Simulation summary

| Compound | Space group | Theory | Result |
|---|---|---|---|
| Sr3ZnAl | Cmcm | r²SCAN+rVV10 | Sr 4d PDOS at E_F (states/eV/Sr atom) 0.53; Zn 3d PDOS at E_F (states/eV/Zn atom) 0.007; Al 3p PDOS at E_F (states/eV/Al atom) 0.91 |
| tetragonal GaIn2Ru2 | P4/mbm | r2SCAN meta-GGA | Ru 4d PDOS at E_F (states/eV/Ru atom) 0.85; In 5s PDOS at E_F (states/eV/In atom) 0.013; In 5p PDOS at E_F (states/eV/In atom) 0.15; Ga 4s PDOS at E_F (states/eV/Ga atom) 0.004; Ga 4p PDOS at E_F (states/eV/Ga atom) 0.066 |